{"formula": "tetragonal CaLa2Se4 (100)", "sg": "I-42d, no. 122", "case": "terminated by half a plane of Se, with 2 Ca beneath, from the bulk band edges", "xc": "r²SCAN+rVV10", "electron affinity χ [eV]": 2.8}
{"formula": "monoclinic La2AgF8 (110)", "sg": "C2/m, no. 12", "case": "F-terminated, with Ag beneath, from the bulk band edges", "xc": "HSE06 hybrid DFT", "electron affinity χ [eV]": 5.2}
{"formula": "cubic BiRhS (110)", "sg": "P213, no. 198", "case": "S-terminated, with Rh beneath, from the bulk band edges", "xc": "HSE06 hybrid DFT", "electron affinity χ [eV]": 4.2}
{"formula": "triclinic C7H6CuMo2N4O7 (102)", "sg": "P-1, no. 2", "case": "terminated by O (out of OH), with O, O, H (out of OH) and MoC3OH3 beneath, from the bulk band edges", "xc": "HSE06 hybrid DFT", "electron affinity χ [eV]": 4.6}
{"formula": "monoclinic La15GdO24 (21-1)", "sg": "C2, no. 5", "case": "O-terminated, with 2 O beneath, from the bulk band edges", "xc": "HSE06 hybrid DFT", "electron affinity χ [eV]": 1.0}
{"formula": "monoclinic LaY15O24 (001)", "sg": "C2, no. 5", "case": "YO3-terminated, with LaY beneath, from the bulk band edges", "xc": "HSE06 hybrid DFT", "electron affinity χ [eV]": 0.0}
{"formula": "MgPdF6", "sg": "R-3", "case": "(10-11) surface, ending in half a plane of Mg over F, from the bulk band edges", "xc": "r2SCAN meta-GGA", "electron affinity χ [eV]": 7.6}
{"formula": "C2H6N4O4PRb", "sg": "Fdd2", "case": "(110) surface, ending in H over O (out of O2H2), N, C (out of CH), H, H (out of CH), H, ON, OH2 (out of O2H2), 2 N and O, from the bulk band edges", "xc": "HSE06 hybrid DFT", "electron affinity χ [eV]": 0.5}